Computed values

Task: estimate the DFT-r2SCAN result for NbCoZn intermetallic [P-62m].
Answer: average imaginary part of the interband relative permittivity (800–2500 nm) 40

Q: What does DFT-r2SCAN give for erbium manganese phosphide (Er2Mn12P7) [P-6] (remark: metallic, and in good metals electrons carry most of the heat)?
A: The ratio of bulk to shear moduli (K/G) is 1.12, the speed of sound (longitudinal) is 5.31 km/s, the transverse sound velocity is 3.39 km/s, the average sound speed v_avg is 3.72 km/s, the TD is 461 K and the κ_min is 1.2 W m⁻¹ K⁻¹.

Task: estimate the DFT-r2SCAN result for Ag2Au6Sn intermetallic [C2/m].
Answer: ε2 at 0.5 eV excluding the intraband (Drude) term 92, ε2 at 0.75 eV excluding the intraband (Drude) term 60, ε2 at 1 eV excluding the intraband (Drude) term 39, ε2 at 1.25 eV excluding the intraband (Drude) term 20, ε2 at 1.5 eV excluding the intraband (Drude) term 15 and ε2 at 2 eV excluding the intraband (Drude) term 10

Task: estimate the r²SCAN+rVV10 result for CdCs2I2Cl2 [I4/mmm].
Answer: Cs-site Vzz 1.94 ×10²¹ V/m², Cs-site field-gradient asymmetry parameter 0.00, magnitude of the Cs quadrupole coupling constant 0.161 MHz, highest Cs NQR frequency 0.034 MHz, Cd-site Vzz -5.73 ×10²¹ V/m² and Cd-site field-gradient asymmetry parameter 0.00

Q: What does DFT-r2SCAN give for K3LiCd2F9 [P-3m1]?
A: The Li-site Vzz is -0.01 ×10²¹ V/m², the Cd-site Vzz is 0.32 ×10²¹ V/m² and the Cd-site field-gradient asymmetry parameter is 0.00.

Task: estimate the DFT-r2SCAN result for silver gallium chromium oxide (AgGaCr2O8) [P-3].
Answer: bulk modulus (K) 47.8 GPa

Task: estimate the r²SCAN+rVV10 shifted to the HSE06 gap result for Pb2Br3F [C2/m].
Answer: refractive index n (λ → ∞) 2.15, high-frequency dielectric constant 4.62, optical constant n at 589 nm 2.24, zero-frequency electronic birefringence Δn(0) 0.015, birefringence at a wavelength of 589 nm 0.018 and Abbe number 17

Q: What does DFT-r2SCAN give for Sc5HfIn3 intermetallic [P63/mcm]?
A: The magnetic polarization J is 0.089 T and the spin polarisation at the Fermi level is 72 %.

Q: What does DFT-r2SCAN give for Ni4Sr2GeSb3 [P-4m2]?
A: The Sr-site Vzz is 1.14 ×10²¹ V/m², the Sr-site field-gradient asymmetry parameter is 0.62, the magnitude of the Sr quadrupole coupling constant is 8.44 MHz, the highest Sr NQR frequency is 1.36 MHz, the Ge-site Vzz is -11.1 ×10²¹ V/m² and the Ge-site field-gradient asymmetry parameter is 0.00.

Q: What does DFT-r2SCAN give for La3AuGa3 intermetallic [C2/m]?
A: The density of states at the Fermi level is 0.56 per eV per atom.

Task: estimate the r²SCAN + spin-orbit coupling result for strontium yttrium sulfide (SrY2S4) [I-42d].
Answer: spin-orbit-induced spin splitting in the valence band 0.00 meV and spin splitting ΔCB 0.00 meV

Task: estimate the DFT-r2SCAN result for Na8CmSi6O18 [R-3m].
Answer: absolute local spin moment on curium including SOC 5.44 μB and total spin moment M_spin with spin–orbit coupling (SOC) 5.81 μB per formula unit

Q: What does r²SCAN+rVV10 give for Rb2GeBr2F4 [I4/mmm]?
A: The n(Br 4p) per atom summed over filled states is 5.5, the occupied Br 4p band center relative to the valence band maximum is -0.48 eV, the n(F 2p) per atom summed over filled states is 5.6 and the occupied F 2p band center relative to the valence band maximum is -3.12 eV.

Q: What does r²SCAN+rVV10 give for Tb10B2Br15 [P-1]?
A: The ωp is 1.12 eV, the Fermi-surface rms average of vF is 2.09 ×10⁵ m/s, the ρλ is 85.5 ×10⁻¹⁶ Ω m², the smallest principal plasma frequency is 0.66 eV, the maximum plasma frequency is 1.51 eV and the figure of merit ρλ along the optimal transport axis is 50.1 ×10⁻¹⁶ Ω m².

Task: estimate the DFT-HSE06 result for NaBC4O8 (sodium bis(oxalato)borate) [Cmcm].
Answer: calculated minimum direct band gap 5.46 eV and calculated Eg^SOC 5.41 eV

Task: estimate the DFT-r2SCAN result for BaSr12Ca3 intermetallic [P4/mmm].
Answer: ρ_calc 2.48 g/cm3